Simulation summary

4H-SiC (P63mc), N on C's site next to a vacancy of Si, on the hexagonal site of C and the quasi-cubic site of Si, net spin 2 μB at charge -1 and 1 μB at charge -2 by DD-r²SCAN (remark: such barriers missed their lab check, and real ones can be far lower) -> Marcus-theory energy barrier to electron capture, initial charge -1 0.34 eV